Calculated properties

Bi5Ru2O12 (C2/m)
functional: r2SCAN meta-GGA
ρ_calc: 8.73 g/cc
energy relative to competing phases: 22 meV per atom
E_coh: 4.29 eV atom⁻¹

LaB3O6 (lanthanum metaborate) (C2/c)
functional: r2SCAN+rVV10
ρ_calc: 4.25 g/cc
energy relative to competing phases: 20 meV per atom
E_coh: 7.04 eV atom⁻¹
observed: density = 4.2 g/cm³ (single crystal, X-ray density, X-ray diffraction)

NbPdGe (Pnma)
functional: r2SCAN+rVV10
ρ_calc: 9.58 g/cc
energy relative to competing phases: 11 meV per atom
E_coh: 5.63 eV atom⁻¹
DOS at the Fermi level: 0.56 per eV per atom

C40 VSi2 (P6422)
functional: r2SCAN meta-GGA
ρ_calc: 4.75 g/cc
energy relative to competing phases: -109 meV per atom
E_coh: 5.12 eV atom⁻¹
DOS at the Fermi level: 0.52 per eV per atom
observed: density = 4.7 g/cm³ (hexagonal)

Sr2MgWO6 (strontium magnesium tungstate) (C2/m)
functional: r2SCAN meta-GGA
ρ_calc: 6.43 g/cc
energy relative to competing phases: -48 meV per atom
E_coh: 6.05 eV atom⁻¹

alpha-GeTe (R3m)
functional: r2SCAN+rVV10
ρ_calc: 6.11 g/cc
energy relative to competing phases: 24 meV per atom
E_coh: 3.31 eV atom⁻¹
observed: density = 6.14 g/cm³, cohesive energy = 589 kJ/mol (heats of formation)

Ti6Nb17MoO36 (P1)
functional: r2SCANh
ρ_calc: 5.42 g/cc
energy relative to competing phases: 7 meV per atom

Ga3SiCN3 (Pmn2_1)
functional: r2SCAN meta-GGA
ρ_calc: 5.47 g/cc
energy relative to competing phases: 70 meV per atom
E_coh: 4.97 eV atom⁻¹

ZrTi2N4 (Pnma)
functional: r2SCAN meta-GGA
ρ_calc: 5.58 g/cc
energy relative to competing phases: 60 meV per atom
E_coh: 6.56 eV atom⁻¹

Ba2Au17 (R-3m), no spin
functional: r2SCAN+rVV10
ρ_calc: 15.82 g/cc
E_coh: 3.94 eV atom⁻¹
DOS at the Fermi level: 0.177 per eV per atom

Zr6RuBi2 (P-62m)
functional: r2SCAN meta-GGA
ρ_calc: 8.71 g/cc
energy relative to competing phases: -5 meV per atom
E_coh: 5.44 eV atom⁻¹
DOS at the Fermi level: 0.91 per eV per atom

Sc6FeSb2 (P-62m)
functional: r2SCAN meta-GGA
ρ_calc: 4.73 g/cc
energy relative to competing phases: 19 meV per atom
E_coh: 4.38 eV atom⁻¹
DOS at the Fermi level: 0.65 per eV per atom

K2UO4 (potassium monouranate) (I4/mmm)
functional: r2SCAN meta-GGA
ρ_calc: 5.08 g/cc
energy relative to competing phases: -65 meV per atom
E_coh: 5.50 eV atom⁻¹

Hf3SnO8 (P2)
functional: r2SCAN meta-GGA
ρ_calc: 8.91 g/cc
energy relative to competing phases: 37 meV per atom
E_coh: 7.05 eV atom⁻¹

Hf3Te2 (I4/mmm)
functional: r2SCAN+rVV10
ρ_calc: 10.60 g/cc
energy relative to competing phases: -31 meV per atom
E_coh: 5.72 eV atom⁻¹
DOS at the Fermi level: 0.38 per eV per atom

Na2SnSe3 (P2_1/c)
functional: DFT (PBEsol)
ρ_calc: 4.06 g/cc
energy relative to competing phases: 28 meV per atom
observed: Na2SnSe3 (orthorhombic): density = 3.86 g/cm³ (single crystal, calculated from X-ray cell)